Computed values

polar orthorhombic HfO2 (Pca2_1, no. 29), titanium-zirconium pair (TiHf–ZrHf), charge -1, spin 1/2, about C1 symmetry, nucleus: Ti with 7 O at 2.03 to 2.39 Å, part of the defect and with the most spin / DD-PBE0 on HSE06 geometries (remark: not checked against measurements; the electron may be partly the host's own) / quadrupole coupling eQVzz/h of ⁴⁷Ti: 58.2 MHz
rutile TiO2 (P42/mnm), Pd on Ti's site, charge -1, spin 1/2, about D2h symmetry, nucleus: Ti with 6 O at 1.87 to 2.00 Å, 3.58 Å from the atom with the most spin, mean of 4 alike / r2SCAN on HSE06 geometries (remark: not checked against measurements) / quadrupole coupling eQVzz/h of ⁴⁷Ti: -27.5 MHz